{"formula": "monoclinic HfO2(-111) fluorinated to 18.3 F atoms/nm²", "case": "F atom (bonded to Mo; F-Mo 1.82 Å; one of 4 alike) of intact adsorbed MoF6, adsorbed at a surface density of 0.76 × 10¹⁴ per cm²", "xc": "r2SCAN on r2SCAN+rVV10 geometries", "remark": "the surface is metastable, as it has a lower form; a bond of the surface opens", "ground-state Bader charge of F [e]": -0.51, "range of initial-state F 1s core-level shifts among like atoms (max − min) [eV]": 0.07}
{"formula": "F/AlN(0001) at θ = 0.75 F per surface Al", "case": "surface F atom (bonded to Al; level with the adsorbate-free surface's top heavy atom; one of 3 alike) beside intact adsorbed EtOH, adsorbed at a surface density of 1.00 × 10¹⁴ per cm²", "xc": "r2SCAN on r2SCAN+rVV10 geometries", "remark": "the slab has an unscreened polarization field; a bond of the surface opens", "ground-state Bader charge of F [e]": -0.86, "q_Bader(F) with the core hole (hole charge included) [e]": -0.01, "range of initial-state F 1s core-level shifts among like atoms (max − min) [eV]": 0.20}